Simulation summary

Calculations on the O self-interstitial (O_i) in delta-BiB3O6 (under the most favorable growth conditions for the defect) with r2SCAN with HSE06 band edges yield a defect formation energy at the valence band maximum (q = +2) of 1.16 eV, a defect formation energy at the valence band maximum (q = +1) of 2.85 eV, a defect formation energy at the valence band maximum (q = 0) of 4.20 eV, a defect formation energy at the valence band maximum (q = -1) of 7.53 eV and a defect formation energy at the valence band maximum (q = -2) of 11.19 eV. With r2SCAN with HSE06 band edges, we obtain for the H interstitial (H_i) in tri-alpha-PbO2-type ZnTa2O6 (under the most favorable growth conditions for the defect) (remark: further charges may be stable) a defect formation energy at the valence band maximum (q = +1) of -2.64 eV and a defect formation energy at the valence band maximum (q = -1) of 6.41 eV. With r2SCAN+rVV10 with HSE06 band edges, we obtain for a Sb-site vacancy (VSb) in InAl3Sb4 [P-43m] (under the most favorable growth conditions for the defect) (remark: further charges may be stable) a defect formation energy at the valence band maximum (q = -3) of 6.33 eV. Calculations on interstitial H in GaAlP2 [I-42d] (in the growth that favours it most) with r2SCAN with HSE06 band edges yield a defect formation energy at the valence band maximum (q = +1) of 1.06 eV, a defect formation energy at the valence band maximum (q = 0) of 2.73 eV and a defect formation energy at the valence band maximum (q = -1) of 3.46 eV. Calculations on Zr on Tb's site in TbBi2O4Br [P4/mmm] (in the growth that favours it most) with r2SCAN with HSE06 band edges yield a defect formation energy at the valence band maximum (q = +1) of -1.77 eV and a defect formation energy at the valence band maximum (q = 0) of 0.50 eV. With r2SCAN with HSE06 band edges, we obtain for an Y-site vacancy (VY) in Y6SeO12 [R-3] (equilibrated with the crystal's decomposition phases) a defect formation energy at the valence band maximum (q = -3) of 10.31 eV. Calculations on O vacancy in AuSeO3 [P-1] (site 2i at 0.27 0.66 0.46, in equilibrium with the phases into which the crystal would decompose) with r2SCAN+rVV10 with HSE06 band edges (remark: further charges may be stable) yield a defect formation energy at the valence band maximum (q = 0) of 0.95 eV. With r2SCAN+rVV10 with HSE06 band edges, we obtain for S-site O (OS) in HfS2 [R-3m] (under the most favorable growth conditions for the defect) a defect formation energy at the valence band maximum (q = 0) of 0.57 eV.